When IrNiLa₂Ge₄ [Amm2, orthorhombic] is calculated with r2SCAN meta-GGA, the ħω_p (intraband, unscreened) is 4.14 eV, the lowest of the three principal unscreened plasma energies is 2.52 eV, the position of the lowest plasmon resonance is 15.16 eV, the localized surface plasmon resonance quality factor −ε1/ε2 at 633 nm is 0.00, the absorptance averaged over the solar spectrum in the opaque limit is 46 % and the T_vis of a 10 nm film is 33 %.